DFT results

Formula, Space group, Case, Theory, Volume [Å³ per atom]
In2Al3As5, I-4m2, at 3 GPa, r2SCAN, 24.0